Calculated properties

We ran ωB97M-V/SMD//B3LYP-D4 on the aqueous cleavage of the Ge-O bond of Ge(OH)3-OGe(OH)3 (a cluster model of GeO2) by HF2⁻ (2 further explicit waters, etchant at 1 mol/L, associative path) (remark: this method missed its lab check) and found that its electronic energy of the reactant complex relative to the separated reactants is -73.1 kJ/mol, its electronic energy of the first transition state relative to the separated reactants (Ge-F forms and H transfer) is -62.3 kJ/mol, its electronic energy of the intermediate relative to the separated reactants (adduct) is -77.8 kJ/mol, its electronic energy of the second transition state relative to the separated reactants (Ge-O breaks and H transfer) is -62.4 kJ/mol and its electronic energy of the product complex relative to the separated reactants is -103.1 kJ/mol.